## K3USi2O8 [No. 164]
r2SCAN+U results
electric field gradient Vzz at Si: -4.05 ×10²¹ V/m²
silicon electric field gradient (EFG) asymmetry parameter: 0.00